Simulation summary

Within r2SCAN+rVV10, an O atom (in C2H7O2Si; bonded to O and Si) of the adsorbed product of the step O-SiMe2(NMe2)* + H2O2 → O-SiMe2(OOH)* + HNMe2 (earlier: SiMe2(NMe2)2 binds at O-H and loses NMe2 as HNMe2) on α-cristobalite SiO2(101) with 4.9 single silanols per nm² (coverage 0.61 per nm²) (remark: the product may have lower forms) is found to have a bond length O-O of 1.46 Å, a bond length O-Si of 1.67 Å and a height above the adsorbate-free surface's top heavy atom of 2.1 Å.